First-principles data

crystal & symmetry & method & density of states within about 0.2 eV of the Fermi level [states/eV per atom] & mean Fermi velocity [10⁵ m/s] & shear modulus (Hill average) [GPa] & Young's modulus (Hill average) [GPa] & Poisson's ratio (Hill average) & longitudinal speed of sound in a polycrystal [km/s] \\
\hline
orthorhombic ThAu & #63 & DFT-r2SCAN & 1.011 & 3.384 & 23.55 & 65.37 & 0.388 & 3.070 \\